Computed values

trigonal Sb3Te2S (No. 164) by r²SCAN+rVV10, with independent particles => Im(ñ) of the film at 193 nm 1.44, Re(ñ) of the film at 193 nm 0.94